Formula  Symmetry  System  measured  Functional  Result
ordered In0.25Ga0.75As0.25Sb0.75  #160  biaxial ε_∥ = -1.5%, (0001) plane  -  PBEsol  theoretical VBM–CBM gap 0.00 eV
ordered HfPtZn0.5Hg0.5  #12  -  -  PBEsol  Debye temperature (elastic) 253.3 K
In3Ga2N5  R3m  -  -  PET-OMat-S (machine-learned potential)  enthalpy of formation -0.12 eV atom⁻¹
ordered Ga0.5Al0.5P  #12  -  -  GFN1-xTB (tight binding)  volume 23.1 Å³ per atom
Pt2Se3Te  P3m1  at 1 GPa  -  HSE06+D3(BJ)  theoretical VBM–CBM gap 0.00 eV
CuAuIrTi  #47  -  -  r2SCAN  volume 14.5 Å³ per atom
β-bismuth tetratitanate  -  +0.5% axial strain in the [010] direction  unstrained Bi2Ti4O11 (monoclinic, C2/c): optical gap 3.24 eV (powder, UV-Vis diffuse reflectance)  HSE06  theoretical VBM–CBM gap 3.56 eV
BeZn3Te4  I-42m  +1% biaxial strain in the (001) plane  -  WC  E_strain 1.018 meV atom⁻¹; avg. in-plane stress (+ = tension) 0.731 GPa
PbCd2S3  #186  -  -  HSE06  volume 28.5 Å³ per atom
Au3Ag2  C2/m  +1.2% biaxial strain in the (001) plane  -  HSE06  volume 17.7 Å³ per atom
AlTa4Ge  #97  -  -  PBEsol  volume 16.6 Å³ per atom
GaScSe2O6F2  #6  -  -  PBEsol  static k value 12.2